First-principles data

- BaCu2Si (space group No. 166), Ni dopant on a Cu site (Ni_Cu), substitution level 1/16: r2SCAN meta-GGA DOS within ~0.4 eV of E_F 0.419 states/eV per atom
- Cd6SSe5 (space group Cmmm), neutral Cd vacancy (site 4 of 4), 24-atom cell: HSEsol DOS within ~0.4 eV of E_F 0.453 states/eV per atom
- BaAuIn3 (space group No. 107), neutral vacancy on the In sublattice (V_In) (4-fold site), 25-site supercell: DFT (PBEsol) DOS within ~0.4 eV of E_F 0.457 states/eV per atom
- ZrMoAl6 (space group No. 123), Y dopant on a Zr site (Y_Zr), substitution level 1/4: HSE06 hybrid DFT DOS within ~0.4 eV of E_F 0.209 states/eV per atom
- Mo2C (space group Pnnm), neutral O interstitial, 24-atom cell: DFT (PBEsol) (remark: doubtful: the average over energy may be far from the value at the Fermi level itself, and can even change the other way) DOS within ~0.4 eV of E_F 0.536 states/eV per atom
- Nb6Mo5Co (space group No. 12), neutral Co-on-Nb antisite defect (Co_Nb) (next to 1 Co and 7 Mo), 24-site supercell: DFT (PBEsol) DOS within ~0.4 eV of E_F 0.800 states/eV per atom, near-E_F spin polarization 1.00 %, total spin moment per cell 1.838 Bohr magnetons, max. atomic spin moment m_s 1.143 Bohr magnetons
- Sb10Se3 (space group R-3m), P substituting for Se (6-fold site), 1 in 12: rVV10 DOS within ~0.4 eV of E_F 0.183 states/eV per atom
- TiRu2NiAl2 (space group No. 99), Cd dopant on an Al site (Cd_Al) (next to 5 Al, 4 Ni, 4 Ru and 1 Ti), substitution level 1/8: HSE06 hybrid DFT DOS within ~0.4 eV of E_F 0.277 states/eV per atom
- SnTe5 (space group No. 63): BEEF-vdW DOS within ~0.4 eV of E_F 0.648 states/eV per atom
- Ti5Te4 (space group No. 87): GAM DOS within ~0.4 eV of E_F 0.777 states/eV per atom
- Ti10Al3Sb3 (space group No. 189): v2-sregTM DOS within ~0.4 eV of E_F 0.848 states/eV per atom
- LaHfP2 (space group No. 166): DFT (PBEsol) DOS within ~0.4 eV of E_F 0.353 states/eV per atom
- Co2AlSi2 (space group No. 164), Ir dopant on an Al site (Ir_Al), substitution level 1/6: DFT (PBEsol) DOS within ~0.4 eV of E_F 0.476 states/eV per atom
- ZrCo4Cu (space group No. 216), Pd dopant on a Cu site (Pd_Cu), substitution level 1/4: optB86b-vdW DOS within ~0.4 eV of E_F 1.256 states/eV per atom, near-E_F spin polarization -61.39 %, total spin moment per cell 18.79 Bohr magnetons, max. atomic spin moment m_s 1.285 Bohr magnetons
- ordered Zr1.5Ti1.5Sn (space group No. 6): LAK DOS within ~0.4 eV of E_F 0.883 states/eV per atom
- Ti2CoCu3Al2 (space group Pm), In substituting for Al (5-fold site), 25% In: r2SCAN meta-GGA DOS within ~0.4 eV of E_F 0.649 states/eV per atom